{"formula": "V₄CrMn", "sg": "P4/mmm", "xc": "PBEsol", "lowest Γ-point phonon frequency excluding acoustic modes (imaginary reported as negative) [cm^-1]": 90.83}
{"formula": "AuCu2Zn", "sg": "I-4m2", "xc": "MACE-MPA-0 (machine-learned potential)", "lowest Γ-point phonon frequency excluding acoustic modes (imaginary reported as negative) [cm^-1]": 87.53}
{"formula": "MgLaRhGe₂", "sg": "I4̄m2", "xc": "PET-OMat-S (machine-learned potential)", "lowest Γ-point phonon frequency excluding acoustic modes (imaginary reported as negative) [cm^-1]": 96.46}
{"formula": "In3Al2NP4", "sg": "Cm", "xc": "MACE-MPA-0+D3(BJ) (machine-learned potential)", "lowest Γ-point phonon frequency excluding acoustic modes (imaginary reported as negative) [cm^-1]": 61.84}